DFT results

compound & space group & case & theory & WF [eV] \\
\hline
YNi2P2(101) surface & I4/mmm & terminated by P over Ni & DFT (r2SCAN) & 4.92 \\
Al8Si(301) surface & I4/mmm & terminated by Al8Si over Al8Si & DFT (r2SCAN) & 4.15 \\
La5RuSn2(110) surface & Pbam & terminated by Sn over 2 La & DFT (r2SCAN) & 2.85 \\
W3Mo(101) surface & Immm & terminated by W over W and W & DFT (r2SCAN) & 4.04 \\
thiospinel CuIr2S4(110) surface & - & terminated by CuIrS2 over S & DFT (r2SCAN) & 5.32 \\
Mo9O26 & P2/c & (100) surface, ending in O over Mo & DFT (r2SCAN) & 6.61 \\
Mo3Al2C & P4132 & (110) surface, ending in 2 Mo over 2 Al & DFT (r2SCAN) & 4.35 \\
NiRu3Al4(011) surface & Pmmm & terminated by NiAl over RuAl & DFT (r2SCAN) & 4.19 \\
Ba3Au4Ga4(010) surface & Immm & terminated by Ba3Au4Ga4 over Ba3Au4Ga4 & DFT (r2SCAN) & 3.19 \\
La3Mn4Sn4(100) surface & Immm & terminated by La3Mn4Sn4 over La3Mn4Sn4 & DFT (r2SCAN) & 3.75 \\
Zr3NiPt2ZnAl2(011) surface & Amm2 & terminated by half a plane of Zn over Pt & DFT (r2SCAN) & 4.49 \\
LaNiO3 & Pnma & (010) surface, ending in half a plane of O over Ni & DFT (r2SCAN) & 5.48 \\
SrMo6Se4S4(100) surface & P1 & terminated by Se over Mo & DFT (r2SCAN) & 5.35 \\
NbP & P-6m2 & (0001) surface, ending in Nb over P & DFT (r2SCAN) & 4.44 \\
Cr5Si3(110) surface & I4/mcm & terminated by half a plane of Si over 2 Cr & DFT (r2SCAN) & 4.84 \\
Sc4Ni2IrCu(0001) surface & R-3m & terminated by half a plane of Cu over Sc & DFT (r2SCAN) & 3.23 \\
ThRhGa(0001) surface & P-62m & terminated by Rh2Ga3 over Th3Rh & DFT (r2SCAN) & 4.29 \\
Ba5Ga2Al3Sn(10-11) surface & P-6m2 & terminated by Al over Ba & DFT (r2SCAN) & 2.19 \\
ZrIrSn(0001) surface & P-62m & terminated by Zr3Ir over Ir2Sn3 & DFT (r2SCAN) & 3.47 \\
NbMnSi(11-21) surface & P-62m & terminated by MnSi over Nb & DFT (r2SCAN) & 4.34 \\
ErZn12 & I4/mmm & (101) surface, ending in half a plane of Zn over ErZn4 & DFT (r2SCAN) & 4.10 \\
Zr2Ir(101) surface & I4/mcm & terminated by Zr over Ir & DFT (r2SCAN) & 3.75 \\
Pt4AlSi3 & Pm & (001) surface, ending in Si over Pt & DFT (r2SCAN) & 4.79 \\
Zr2PSe2(0001) surface & R-3m & terminated by Se over Zr & r2SCAN+rVV10 & 5.46 \\